Calculated properties

- monoclinic HfO2 in P21/c, Si on Hf's site, net spin 1 μB at charge -1 and 0 μB at charge -2: HISS (remark: such barriers missed their lab check, and real ones can be far lower) classical capture barrier from the configuration-coordinate curves (electron capture at charge -1) 0.05 eV, Marcus capture barrier (electron capture at charge -1) 0.05 eV